Task: estimate the r2SCAN result for a Pd_Al center in trigonal Co2AlSi2 (P-3m1, trigonal) (1 in 6).
Answer: lattice constant a 3.918 Å, lattice constant c 4.580 Å, mean distance from the doped site to its 6 nearest neighbours 2.437 Å and change in volume per atom 1.205 %

Q: What does r2SCAN give for a Zr_V center in hexagonal V2CrB6 (P6/mmm, hexagonal) (1 in 12)?
A: The lattice constant a is 5.174 Å, the lattice constant c is 3.077 Å, the mean distance from the doped site to its 12 nearest neighbours is 2.373 Å and the change in volume per atom is 2.103 %.

Task: estimate the r2SCAN result for FeRhCoGa (F-43m).
Answer: lattice constant a 5.863 Å, density 9.473 g/cm³, mean distance to the nearest neighbour 2.539 Å and shortest distance between two atoms 2.539 Å

Q: What does r2SCAN give for tetragonal Ca2Cu4Zn3Al (P-4m2, tetragonal)?
A: The lattice constant a is 3.987 Å and the lattice constant c is 10.87 Å.

Task: estimate the r2SCAN result for a Sb_As center (4-fold site) in orthorhombic Ca2Ni4PAs3 (C222, orthorhombic) (1 in 9).
Answer: lattice constant a 5.782 Å, lattice constant b 5.808 Å, lattice constant c 9.544 Å, mean distance from the doped site to its 4 nearest neighbours 2.431 Å and change in volume per atom 1.837 %

Task: estimate the r2SCAN result for a Rb_Ba center in rhombohedral Ba2LaRuO6 (R-3, rhombohedral) (1 in 6) (remark: not the ground state).
Answer: lattice constant a 6.073 Å, lattice constant c 14.73 Å, mean distance from the doped site to its 9 nearest neighbours 3.047 Å and change in volume per atom -0.075 %

Q: What does r2SCAN give for a La_Sc center (site 1 of 3) in rhombohedral Sc3MnS6 (R3, rhombohedral) (1 in 9)?
A: The lattice constant a is 6.450 Å, the lattice constant c is 17.31 Å, the mean distance from the doped site to its 6 nearest neighbours is 2.891 Å and the change in volume per atom is 2.099 %.

Q: What does PBEsol give for Rh2Zn (I4/mmm)?
A: The lattice constant a is 2.713 Å and the lattice constant c is 10.93 Å.

Task: estimate the r2SCAN result for hexagonal Ag5Se (P-62m, hexagonal).
Answer: lattice constant a 5.118 Å and lattice constant c 4.779 Å

Q: What does r2SCAN give for an Ag_Cu center (site 2 of 2) in orthorhombic BaCu3O4 (Cmmm, orthorhombic) (1 in 12)?
A: The lattice constant a is 5.558 Å, the lattice constant b is 11.05 Å, the lattice constant c is 3.944 Å, the mean distance from the doped site to its 4 nearest neighbours is 2.087 Å and the change in volume per atom is 1.313 %.

Task: estimate the HSE06 result for a Cd_Ca center in fluorite calcium fluoride (1 in 16).
Answer: lattice constant a 5.465 Å, mean distance from the doped site to its 8 nearest neighbours 2.359 Å and change in volume per atom -0.157 %

Q: What does r2SCAN give for orthorhombic Ge5SiC (Imm2, orthorhombic)?
A: The lattice constant a is 3.742 Å, the lattice constant b is 3.750 Å and the lattice constant c is 37.45 Å.